DFT results

| crystal | space group | theory | calculated band-gap energy [eV] | lab value |
|---|---|---|---|---|
| ordered W<sub>0.5</sub>Mo<sub>0.5</sub>O<sub>3</sub> | P2<sub>1</sub>/c, no. 14 | r2SCAN+U | 1.97 | - |
| Li<sub>2</sub>CuSbS<sub>4</sub> | I-42m, no. 121 | HSE06 | 1.91 | - |
| Sc<sub>3</sub>AsTe<sub>2</sub> | C2/m, no. 12 | r2SCAN | 0.00 | - |
| Sr3Cu3Mn2O4S3 | P2 | HSE06 | 0.00 | - |
| YUO<sub>4</sub> | Fddd, no. 70 | HSE06 | 3.00 | - |
| tungsten diarsenide | C2/m, no. 12 | r2SCAN | 0.00 | - |
| Cs<sub>6</sub>SbTe<sub>5</sub>O<sub>11</sub>F<sub>7</sub> | P1, no. 1 | HSE06 | 4.95 | - |
| Cu<sub>16</sub>B<sub>16</sub>PoSe<sub>16</sub>S<sub>15</sub> | P1, no. 1 | r2SCANh | 2.16 | - |
| willemite-type zinc germanate | - | an optimally tuned hybrid with spin-orbit coupling | 5.28 | band gap = 4.9 eV (300 K) |
| Al2Si2O7 | C2/c | HSE06 | 7.19 | - |
| MnZn<sub>15</sub>Ge<sub>16</sub>As<sub>24</sub>P<sub>8</sub> | P1, no. 1 | HSEsol | 1.32 | - |
| Mg<sub>5</sub>NiPt<sub>2</sub>O<sub>8</sub> | P4/mmm, no. 123 | r2SCAN+U | 0.00 | - |